First-principles data

## VCsCl6 in C2/m
r2SCAN+SOC results
remark: doubtful: it includes the strain energy of another functional's geometry
formation energy per atom: -1.49 eV per atom

## Nb2FePtSn2 in I-42d
MACE-MPA-0 (machine-learned potential) results
formation energy per atom: -0.33 eV per atom

## SnPdBa in P213
SevenNet-l3i5 (machine-learned potential) results
formation energy per atom: -0.72 eV per atom

## Nb3Br8 in P-3m1
HSE06+D3(BJ) results
remark: doubtful: it includes the strain energy of another functional's geometry
formation energy per atom: -1.23 eV per atom

## InAu3Pd3Sb in Pm
DFT (r2SCAN) results
formation energy per atom: -0.25 eV per atom

## InPd7Sb2 in I4/mmm
DFT-PBEsol results
formation energy per atom: -0.44 eV per atom

## Hf3MoS4Te2Se2 in Cm
PET-MAD-S 1.6 (machine-learned potential) results
formation energy per atom: -1.21 eV per atom

## AlInS2Se in Cmc21
SCAN+rVV10 results
remark: doubtful: it includes the strain energy of another functional's geometry
formation energy per atom: -0.96 eV per atom

## Al4GaAsSb4 in R3m
DFT (r2SCAN) results
formation energy per atom: -0.29 eV per atom

## Sn3V2Se10 in C2/m, two-dimensional structure, 1 layer
DFT (r2SCAN) results
remark: doubtful: it includes the strain energy of another functional's geometry
formation energy per atom: -0.51 eV per atom

## Co8FeCr3 in Cm
DFT-PBEsol results
formation energy per atom: -0.01 eV per atom

## Mg2GeO4 in Cmc21
DFT (r2SCAN) results
formation energy per atom: -2.51 eV per atom

## Pb5S3SeTe in Imm2
GAM results
remark: doubtful: it includes the strain energy of another functional's geometry
formation energy per atom: -0.36 eV per atom

## La3Pt2NiSn3 in P-62m
BEEF-vdW results
remark: doubtful: it includes the strain energy of another functional's geometry
formation energy per atom: -0.95 eV per atom

## Sb6S4Te5 in Cm
HSE06+D3(BJ) results
remark: doubtful: it includes the strain energy of another functional's geometry
formation energy per atom: -0.16 eV per atom

## Pb4Cd3S3Se4 in Cm
DFT (LDA) results
remark: doubtful: it includes the strain energy of another functional's geometry
formation energy per atom: -0.51 eV per atom

## Al5Ga2P4Sb3 in R3m
DFT (r2SCAN) results
formation energy per atom: -0.42 eV per atom

## Zn5Cd3Se4Te4 in R3m
DFT-PBEsol results
formation energy per atom: -0.46 eV per atom

## Ga2Y2Mg in P4/mbm
DFT (LDA) results
remark: doubtful: it includes the strain energy of another functional's geometry
formation energy per atom: -0.59 eV per atom

## PtIr2Sc4 in R-3m
r2SCAN-L results
remark: doubtful: it includes the strain energy of another functional's geometry
formation energy per atom: -1.05 eV per atom

## Ni2HfSi2 in I4/mmm
DFT (r2SCAN) results
formation energy per atom: -0.78 eV per atom

## Al8IrTiHf in I4/mmm
DFT (r2SCAN) results
formation energy per atom: -0.53 eV per atom

## Ge2ZrF8 in C2/m
hybrid DFT (HSE06) results
remark: doubtful: it includes the strain energy of another functional's geometry
formation energy per atom: -2.89 eV per atom

## Sn2Au3Ge2 in C2/m
DFT-PBEsol results
remark: doubtful: it relaxed to a cell whose proportions differ from the given one's by over 8%
formation energy per atom: -0.05 eV per atom